First-principles data

formula  symmetry  case  functional  remark  result
amorphous-state HfF4  -  ligand transfer F* + AlH(CH3)2 → H* + AlF(CH3)2, which hands H to a top Hf atom (originally bonded to 6 F), 1.39 nm² cell  ωB97M-V//r2SCAN+rVV10  r2SCAN+rVV10 missed its lab check on barriers; a lower path may exist; one site of one small amorphous model; the barrier may be largely the molecule's release from another site  activation energy E_a, referenced to the adsorbed state 1.05 eV; energy of the TS referenced to the separated reactants -0.75 eV; energy barrier of the back reaction from the adsorbed products 0.77 eV; overall activation barrier including product desorption (maximum energy increase from any state to a subsequent one) 2.13 eV
reaction Mo(C6H6)(CO)3* → Mo(cyclo[CCHCHCHCHCH])(CO)3* + H* on C6H6-precovered Mo(110), C6H6 density 1.7 nm⁻²  -  1.75 nm² cell  rev-vdW-DF2  this method missed its lab check on clean surfaces' barriers; the barrier may be too high, as the path starts above the reactants' lowest state  activation energy from the adsorbed reactant 2.16 eV; transition-state energy referenced to the vapour-phase reactant -3.24 eV
cubic yttrium sesquioxide  Ia-3, cubic  point defect Hf_Y, on the Y site with 6 O neighbours at a mean 2.28 Å, net spin 1 μB at charge 0 and 0 μB at charge -1, in a metastable form at charge -1  HSE06 + one-dimensional multiphonon theory  a lower electronic state was found; such values missed their lab check badly, and real capture can be far faster  electron capture cross section by direct multiphonon emission at 300 K for the defect in charge state 0 1.8e-16 cm²; electron capture cross section by direct multiphonon emission at 150 K for the defect in charge state 0 7e-18 cm²; electron capture cross section by direct multiphonon emission at 450 K for the defect in charge state 0 8e-16 cm²; electron trapping coefficient at 300 K via direct multiphonon emission, trap charge state 0 prior to capture 3e-09 cm³/s; activation energy of the electron capture cross-section near 300 K, charge state 0 0.11 eV
hafnium zirconate  Pc, monoclinic  point defect Ag_Hf, polar orthorhombic phase, Hf and Zr in alternate (001) planes, charge +1, spin 1, about C1 symmetry, nucleus: O with 2 Hf at 2.13 to 2.30 Å, 2 Zr at 2.15 to 2.30 Å and 1 O at 2.35 Å, 2.35 Å from the atom with the most spin  HSE06  a lower, rearranged state exists  smallest-magnitude principal value of the ¹⁷O hyperfine tensor -2.98 MHz; principal component of A(¹⁷O) with the second-largest magnitude -3.15 MHz; ¹⁷O principal hyperfine coupling constant (largest in magnitude) -36.4 MHz; core correction A_1c to the ¹⁷O Fermi-contact hyperfine coupling 9.37 MHz
gallium mononitride  -  Al_Ga-Mg_Ga complex, charge 0, spin 1/2, about C1 symmetry, nucleus: Ga with 4 N at 1.91 to 1.96 Å, 5.0 Å from the atom with the most spin  HSE06  may not be the lowest state of this charge; not fully relaxed; the cell is far too small for this state; the isotropic part lacks core polarization  smallest-magnitude principal value of the ⁶⁹Ga hyperfine tensor -26.1 MHz; gallium-69 hyperfine parameter along the principal axis of second-strongest coupling -30.7 MHz; ⁶⁹Ga principal hyperfine coupling constant (largest in magnitude) -31.3 MHz
AlSb  F-43m  interstitial H, charge +1, no free-carrier scattering, 1e20 defects/cm³  PBEsol (partly with r2SCAN force constants) + T-matrix and Boltzmann transport  the same calculation in r2SCAN missed its lab check on dopants that give free carriers; the defect's scattering is probably a little low; rough, as an atom is too loosely held to be harmonic  κ_lat(200 K) 33.8 W m⁻¹ K⁻¹; κ_lat(400 K) 18.4 W m⁻¹ K⁻¹; κ_lat(600 K) 12.5 W m⁻¹ K⁻¹
bilayer of GaSe-type Ga2SeTe (Se-Ga-Ga-Te from the bottom) on ZrSe2 in AbC AccA stacking  -  sites lettered from the bottom, anions in capitals, strained to a common lattice  rev-vdW-DF2  not checked against measurements; rough, as the gap is nearly or fully closed  electrostatic potential jump from the vacuum below to the vacuum above 401.8 mV; interlayer shear mode of rigid layers 14.2 cm⁻¹; rigid-layer LBM frequency 28.4 cm⁻¹
a-InGaZnO4 obtained at a quenching rate of 270 K ps⁻¹  -  Zn atom (bonded to 4 O; 3.59 Å from the defect) at an O vacancy (charge +2; the missing O was bonded to 1 In, 1 Ga and 1 Zn; nearest metals Zn at 1.9 Å, In at 2.2 Å, Zn at 2.5 Å, Ga at 3.1 Å and Zn at 3.4 Å)  HSE06 on r2SCAN geometries  such values missed their lab check; a learned potential made the glass; includes a lasting rearrangement of the glass  ⁶⁷Zn NMR quadrupolar coupling parameter C_Q -21.2 MHz
decomposition of surface-bound HCOOH to surface-bound COOH and H on Ir(211) with 12.8 coadsorbed F atoms per nm²  -  1.09 nm² cell  harmonic transition-state theory on rev-vdW-DF2  this method missed its lab check on clean surfaces' barriers; the layer rearranges into a higher form than its reference, and a lower one may exist; any barrier to entering the layer is left out  base-10 logarithm of the reaction probability per incident gas molecule at 300 °C, if not blocked by the layer -6.0
Zr2Al2O7 with an amorphous structure  -  one Kr atom, at one cell's bottleneck, in a ring of 2 Al, 3 Zr and 5 O atoms, centred 1.44 Å from the nearest atom of the undisturbed glass, closest contact Kr to O 2.47 Å, at the transition state  r2SCAN+rVV10  a learned potential made the glass; bonds of the glass change; a lower path may be missing  highest harmonic eigenfrequency of the guest with the glass immobilised 260 cm⁻¹; guest harm. vib. freq. (2nd highest, glass fixed) 190 cm⁻¹
alpha-cristobalite SiO2 (101) surface carrying 4.9 × 10¹⁴ single silanols/cm²  -  band of the Si-O stretch of OH bonded to Si (mixed with the motion of the slab's own bonds; bend of OH bonded to Si; the lower in wavenumber of 2 such; 2 modes per cell) at the reacting site after the step Mg-O-H* + HfCl4 → Mg-O-HfCl3* + HCl (earlier: MgCp2 binds at O-H and loses Cp as CpH, then H2O replaces the grafted group's Cp with OH, releasing CpH), 1.6 nm² cell  PBEsol  not checked against measurements; the product may have lower forms  infrared intensity I_⊥ (per cell, field perpendicular to the surface plane) 250 km/mol
HfO2  Pca21  Ta on Hf's site next to interstitial H, charge -3, C1 symmetry, local vibrational mode: the highest of 3  RPBE at r2SCAN's lattice  -  ω_harm 1912 cm⁻¹
clean Rh(111)  -  C atom (in CO; bonded to O, and to 3 Rh of the surface) of reacted Cr(CO)6 (split into C4CrO4 (on Rh) and 2 × CO (on Rh)), coverage 1.01 per nm²  RPBE ΔSCF on r2SCAN+rVV10 geometries  not checked against measurements; other products may be lower  C 1s CLS with the bare substrate's work function added, vs. gaseous Cr(CO)6 (C site bonded to O and Cr) -3.05 eV
A-type lanthanum sesquioxide  -  N_O-Zr_La complex, charge +1, spin 1/2, on the O site with 6 La at a mean 2.73 Å, about C1 symmetry, nucleus: O with 1 Zr at 2.13 Å and 3 La at 2.46 to 2.58 Å, 2.65 Å from the atom with the most spin  HSE06  this charge is never the stable one  isotropic ¹⁷O HFCC -20.7 MHz; anisotropic ¹⁷O hyperfine coupling constant b (A∥ = a + 2b) -12.2 MHz; ¹⁷O C_Q -1.09 MHz; EFG asymmetry parameter η 0.32; net unpaired spin inside the atomic Voronoi polyhedron 0.073 electrons; s-projected spin magnetization within the atom's PAW sphere 0.003 electrons
amorphous oxide with a metal composition of In:Ga:Zn = 10:1:1  -  defect-free  HSE06 on r2SCAN geometries  such values missed their lab check; a learned potential made the glass  site-averaged absolute NQCC (C_Q) of O-17, mean across 7 quenched structures 3.27 MHz; smallest site-averaged ¹⁷O C_Q magnitude among 7 quenched models 3.09 MHz; average magnitude of the ¹⁷O quadrupole coupling constant C_Q, highest of 7 melt-quenched structures 3.50 MHz; 1σ scatter of the mean quadrupole coupling constant magnitude C_Q of ¹⁷O over 7 quenched samples 0.13 MHz; average absolute ⁶⁷Zn quadrupole coupling constant C_Q over 7 quenched models 22.1 MHz; mean size of the quadrupole coupling C_Q of ⁶⁷Zn, lowest of 7 quenched samples 16.3 MHz
clean Al(111)  -  ordered monolayer of the thiol C6HF5S (R-SH → RS* + ½ H2, R = pentafluorophenyl)  rev-vdW-DF2  not checked against measurements; a thicker slab binds a little more weakly; a small difference, which magnifies errors  energy change per molecule added on taking the packing density from 2.90 to 3.63 per nm² (negative if energy is released) -1.1 eV; energy change per molecule added on taking the packing density from 3.63 to 4.15 per nm² (negative if energy is released) -0.5 eV
Si on Ga's site with added H near the interface of Al2O3 on GaN(0001)  -  6.1 Å into the GaN from interface 1, the Ga face, (0001), of GaN against Al2O3  HSE06  one site in one model; the passivant doesn't stay bonded at the defect; this method missed its lab check  isotropic 69Ga hyperfine splitting constant of the atom bearing the most spin density, in the +1 charge state 1860.2 MHz
amorphous In-Ga oxide (In:Ga = 1:2)  -  Ga atom (bonded to 5 O at 1.87 to 1.98 Å), defect-free, quenched sample 5  r2SCAN with semicore states  such values missed their lab check; a learned potential made the glass  quadrupole interaction constant C_Q of the ⁷¹Ga nucleus -18.2 MHz
anatase (titanium(IV) oxide)  -  point defect N_O, net spin 1 μB at charge +4 and 2 μB at charge +3, in a metastable form at charge +4  DD-r2SCAN  it has rearranged away from the named sites; one charge is never the lowest (negative U); one vibration describes it poorly; the host also self-traps holes; from an extrapolated curve; such barriers missed their lab check, and real ones can be far lower  Marcus activation energy for hole capture by the defect in charge state +3 0.04 eV
the reaction MoOBr4* → MoOBr3* + Br* on Si-terminated Mo5Si3(110)  -  -  r2SCAN+rVV10//rev-vdW-DF2  the same calculation in rev-vdW-DF2 missed its lab check  activation energy from the adsorbed reactant 0.09 eV; transition-state energy referenced to the vapour-phase reactant -4.13 eV
cristobalite-like germanium(IV) selenide  I-42d, tetragonal  point defect Pb_Ge  DD-RSH-CAM  a further charge may be stable  lower end of the stable charge-state range -2 e
reaction of RuOF4 with H2O2 to form RuO(OOH)F3 and HF in the gas phase  -  -  ωB97X-D3(BJ)  -  ΔS‡(298 K, 1 bar) relative to separated reactants on the singlet surface -168.4 J/(mol K); zero-point energy correction to the activation enthalpy from separated reactants (singlet pathway) -2.4 kJ/mol
amorphous Ga-Zn-O with Ga:Zn = 1:5  -  O atom (neighbours Ga at 1.81 Å (which has 4 O), Zn at 1.95 Å (4 O), Zn at 1.95 Å (4 O); 3.22 Å from the defect) at an O vacancy (charge 0; the missing O was bonded to 1 Ga and 3 Zn; nearest metals Zn at 1.4 Å, Zn at 1.8 Å, Zn at 1.9 Å, Ga at 3.0 Å and Zn at 3.4 Å)  r2SCAN  not checked against measurements; a learned potential made the glass; includes a lasting rearrangement of the glass; with the core hole its sign may differ  initial-state O 1s core-level shift (CLS) from the mean O binding energy in the defect-free film -0.48 eV; O 1s binding energy shift in the initial-state approximation, relative to the same atom without the defect -0.82 eV
O migration toward the Si-terminated (110) face of Mo3Si from below  -  the most weakly bound atom of an adsorbed layer of 10.3 O atoms/nm² (7 per cell), with the others left on the surface, from its most stable site up to 2.15 Å deep to that on the surface  RPBE on rescaled rev-vdW-DF2 geometries  not checked against measurements; metastable, as a structure with another adatom moved lies over 1 eV lower; not the effective barrier, as the route passes a lower minimum that would trap the atom  energy of the saddle point relative to the starting site, without zero-point energy 0.01 eV
Hf(HI)NI3 adsorbed on the Hf/N-terminated HfN(100) surface  -  -  rev-vdW-DF2  -  shortest Hf–N bond length between adsorbate and surface 2.22 angstrom; shortest Hf_ads–Hf_surf distance 3.03 angstrom; shortest I–Hf bond length between adsorbate and surface 2.95 angstrom; shortest N–Hf bond length between adsorbate and surface 1.98 angstrom; largest Hf-I bond length inside the adsorbate 3.16 angstrom; I-H bond length of the adsorbed species 1.65 angstrom
reaction of H2O2 with AlF2(H2O)–OAl(OH)2(H2O) (model compound for Al2O3) in water that cleaves the Al–O linkage but not the reagent's O–O bond  -  3 further explicit waters, etchant at 1 mol/L, a path on which the metal first binds the new group  LC-ωPBE-D3(BJ)/SMD//B3LYP-D4  this method missed its lab check; includes the metal's uptake of water; the metal may hold too few waters; forms with a further bridge, which can be much lower, were left out  free energy of the product complex with respect to the isolated reactants at 25 °C 3.4 kJ/mol
GeO2/Ge(001) stack  -  O atom (bonded to 2 Ge at 1.77 Å with an angle of 125°; 3.9 Å from the defect's centre; 5.0 Å into the amorphous GeO2 from the interface) at a Ge dangling bond (backed by three O) (charge 0; spin moment 1 μB; 3.6 Å into the amorphous GeO2 from the interface) in a stack  HSE06 ΔSCF  atoms' shifts narrowly missed their lab check; one small model of the interface; the mean of any spin-split line  core-level shift (CLS) of O 1s from its mean binding energy inside the pristine (defect-free) amorphous GeO2 0.00 eV
interstitial H near the interface of Si3N4 on the polar faces of GaN  -  1.0 Å into the amorphous Si3N4 from interface 1, the Ga face, (0001), of GaN against Si3N4, bonded to 1 N at charge +1, bonded to 1 Si at charge -1  HISS  one site in one model; the defect moves or rebonds away from this site; the same calculation in HSE06 missed its lab check  thermodynamic charge transition level ε(+1/-1) referenced to the GaN valence band maximum 3.36 eV
F-covered AlN(0001) (3 F per 4 topmost Al)  -  surface Al atom (bonded to 3 N and F; 1.8 Å below the adsorbate-free surface's top heavy atom) beside intact adsorbed InMe3, coverage 1.00 per nm²  r2SCAN on r2SCAN+rVV10 geometries  the slab has an unscreened polarization field; partly dissociated, with a bond stretched by over 18%; at best metastable, as a reacted form is lower; a bond of the surface opens  ground-state Bader charge of Al 2.43 e; Bader charge on core-ionised Al, counting the hole's positive charge 2.68 e
gaseous PCl2(OEt)  -  name: dichloro(ethoxy)phosphine  binary-encounter-Bethe (BEB) theory on G0W0 levels//ωB97X-D3(BJ)  not checked against measurements  total ionisation cross section σ_ion for 100 eV electrons 16.7 Å²; total ionisation cross section σ_ion for 200 eV electrons 13.1 Å²; total ionisation cross section σ_ion for 500 eV electrons 7.64 Å²; total ionisation cross section σ_ion for 1000 eV electrons 4.61 Å²
TiO2 in the rutile structure with Ti partially replaced by La and W (2 and 1, respectively, in 16 formula units)  -  lowest arrangement found, stress-free, space group P1, the ideal rutile cell's axes a ≤ b  PBEsol  not checked against measurements; the rutile cell is partly reconstructed; the rutile cell can't hold a distortion that may lower it; the cell is polar, so this may be a frozen ferroelectric's response; undoped rutile TiO2 comes out much too soft; includes local shifts around the defects  formal-charge ionic polarization 37.5 μC/cm2
CdMg3Te4  P-43m, cubic  point defect Cu_Mg, an ordered alloy  HSE06  -  nearest-neighbour distance d_NN of Cu (neighbour: Te), charge +1 2.58 angstrom; off-center displacement of Cu (charge state +1) 0.08 angstrom; nearest-neighbour distance d_NN of Cu (neighbour: Te), charge 0 2.62 angstrom; off-center displacement of Cu (charge state 0) 0.00 angstrom; nearest-neighbour distance d_NN of Cu (neighbour: Te), charge -1 2.63 angstrom; off-center displacement of Cu (charge state -1) 0.00 angstrom